Calculations on a neutral hafnium-site vacancy in tetragonal HfZrTi2N4 (#123) (32-atom supercell) with HSE06 yield a near-Fermi-level density of states (DOS, window half-width ≈ 0.4 eV) of 0.268 states/eV per atom. With LDA, we obtain for the (110) surface of Mg4ZrAg5 (P4/mmm) (4.5 Å film) a workfunction of 3.9 eV. Calculations on a neutral gallium-site vacancy (site 2 of 2) in orthorhombic InGaSb2 (#21) (36-atom cell, μ_i = μ_i(pure element)) with PBEsol yield an E_f of 0.6 eV. Calculations on bismuth substituting for silicon (next to 1 Mo, 5 Si, 2 V and 2 W) in monoclinic V2WMoSi8 (#10) (substituted fraction x = 1/16) with HSE06 yield a near-Fermi-level density of states (DOS, window half-width ≈ 0.4 eV) of 0.253 states/eV per atom. With optB88-vdW, we obtain for YZnSn2 (P4/nmm) (remark: doubtful: it includes the strain energy of another functional's geometry) an E_f of -0.5 eV per atom. Calculations on stannite-type Cu2CdSnTe4 with HSE06 yield a computed ε(lowest unoccupied) − ε(highest occupied) of 0.689 eV. With r2SCAN, we obtain for Sc4Bi4TeSe3 (I4mm) a cell volume per atom of 26 A^3/atom. With PBEsol, we obtain for orthorhombic MgHg3SeTe3 (#25) a Debye temperature Θ_D from the average sound velocity of 146.9 K. With WC, we obtain for cubic RuPdP (#216) a computed band gap of 0.0 eV. Calculations on the cubic AuAgSb(110) surface (#216) (thickness t = 9.1 Å) with HSEsol yield a workfunction of 4.9 eV. With r2SCAN, we obtain for indium substituting for aluminum in tetragonal TiAuAl (#107) (substituted fraction x = 1/9) a near-Fermi-level density of states (DOS, window half-width ≈ 0.4 eV) of 0.567 states/eV per atom. With HSE06, we obtain for cadmium substituting for zirconium in WC-type zirconium monotelluride (substituted fraction x = 1/18) a ΔE_sub of 3.0 eV.